Calculated properties

compound  system  theory  remark  activation barrier relative to the adsorbed reactant [eV]  transition-state energy referenced to the vapour-phase reactant [eV]
dissociation of adsorbed Ir(cod)(Cp) into adsorbed Ir(cyclo[CCH2CH2CHCHCH2CH2CH])(Cp) and adsorbed H on Ir(100)  cod: 1,5-cyclooctadiene  rev-vdW-DF2  this method missed its lab check  0.84  -0.94
the reaction SiHI3* → SiHI2* + I* on Si-terminated Mo5Si3(110)  -  optB88-vdW//rev-vdW-DF2  the same calculation in rev-vdW-DF2 missed its lab check; it probably has a faster way to split; DFT didn't follow the whole path  0.14  -0.78